We ran DFT (r2SCAN) on BRh3Sn (space group P4/mbm) and found that its Rh 4d PDOS at EF (states/eV/Rh atom) is 0.26, its Sn 5s PDOS at EF (states/eV/Sn atom) is 0.001, its Sn 5p PDOS at EF (states/eV/Sn atom) is 0.027 and its B 2p PDOS at EF (states/eV/B atom) is 0.010.
We ran DFT (r2SCAN) on C3In3Nb2Sc4 (space group C2/c) and found that its Sc 3d PDOS at EF (states/eV/Sc atom) is 0.61, its Nb 4d PDOS at EF (states/eV/Nb atom) is 0.89, its In 5s PDOS at EF (states/eV/In atom) is 0.050, its In 5p PDOS at EF (states/eV/In atom) is 0.31 and its C 2p PDOS at EF (states/eV/C atom) is 0.13.
When Y3MgRu2 (space group P4/mmm) is calculated with DFT (r2SCAN), the Y 4d PDOS at EF (states/eV/Y atom) is 0.55 and the Ru 4d PDOS at EF (states/eV/Ru atom) is 0.38.
We ran r²SCAN+rVV10 on Cl12IrRb4Sb (space group P4/mmm) and found that its Ir 5d PDOS at EF (states/eV/Ir atom) is 1.49, its Sb 5s PDOS at EF (states/eV/Sb atom) is 0.55, its Sb 5p PDOS at EF (states/eV/Sb atom) is 0.002 and its Cl 3p PDOS at EF (states/eV/Cl atom) is 0.16.
When Ag3Al3Zn (space group R3m) is calculated with DFT (r2SCAN), the Ag 4d PDOS at EF (states/eV/Ag atom) is 0.036, the Zn 3d PDOS at EF (states/eV/Zn atom) is 0.006 and the Al 3p PDOS at EF (states/eV/Al atom) is 0.24.
When SrCa2LaCu (space group P4/mmm) is calculated with DFT (r2SCAN), the Sr 4d PDOS at EF (states/eV/Sr atom) is 1.06, the Ca 3d PDOS at EF (states/eV/Ca atom) is 0.65, the La 5d PDOS at EF (states/eV/La atom) is 1.78, the La 4f PDOS at EF (states/eV/La atom) is 0.17 and the Cu 3d PDOS at EF (states/eV/Cu atom) is 0.070.
When K4Np3Te8V (space group R-3m) is calculated with r²SCAN+rVV10, the Np 6d PDOS at EF (states/eV/Np atom) is 0.063, the Np 5f PDOS at EF (states/eV/Np atom) is 0.28, the V 3d PDOS at EF (states/eV/V atom) is 3.50, the Te 5s PDOS at EF (states/eV/Te atom) is 0.002 and the Te 5p PDOS at EF (states/eV/Te atom) is 0.17.
We ran DFT (r2SCAN) on Ge12P3Si16Zn (space group P1) and found that its Zn 3d PDOS at EF (states/eV/Zn atom) is 0.005, its Ge 4s PDOS at EF (states/eV/Ge atom) is 0.031, its Ge 4p PDOS at EF (states/eV/Ge atom) is 0.077, its Si 3p PDOS at EF (states/eV/Si atom) is 0.077 and its P 3p PDOS at EF (states/eV/P atom) is 0.33.
We ran DFT (r2SCAN) on InMgPd (space group Pnma) and found that its Pd 4d PDOS at EF (states/eV/Pd atom) is 0.15, its In 5s PDOS at EF (states/eV/In atom) is 0.083 and its In 5p PDOS at EF (states/eV/In atom) is 0.51.
When In3MoNb12 (space group Pmmm) is calculated with DFT (r2SCAN), the Nb 4d PDOS at EF (states/eV/Nb atom) is 1.08, the Mo 4d PDOS at EF (states/eV/Mo atom) is 0.45, the In 5s PDOS at EF (states/eV/In atom) is 0.024 and the In 5p PDOS at EF (states/eV/In atom) is 0.27.
When Cu3SiZn (space group R-3m) is calculated with DFT (r2SCAN), the Cu 3d PDOS at EF (states/eV/Cu atom) is 0.086, the Zn 3d PDOS at EF (states/eV/Zn atom) is 0.005 and the Si 3p PDOS at EF (states/eV/Si atom) is 0.34.
When LaN4Y2Zr (space group P2/m) is calculated with DFT (r2SCAN), the La 5d PDOS at EF (states/eV/La atom) is 0.20, the La 4f PDOS at EF (states/eV/La atom) is 0.042, the Y 4d PDOS at EF (states/eV/Y atom) is 0.23, the Zr 4d PDOS at EF (states/eV/Zr atom) is 0.34 and the N 2p PDOS at EF (states/eV/N atom) is 0.059.